InAl<sub>2</sub>As<sub>3</sub>(010) surface (Cc), 6.2 Å film by PBEsol => surface energy γ 0.74 J m⁻²
Ti3PtC2 (P63/mmc), neutral Pt vacancy, 48-atom cell by HLE17 => DOS near E<sub>F</sub> (about ±0.4 eV) 0.658 states/eV per atom